Simulation summary

BiC2NiSc4 (P-6m2) / r²SCAN / average interband contribution to Im(ε) in the 800–2500 nm range 23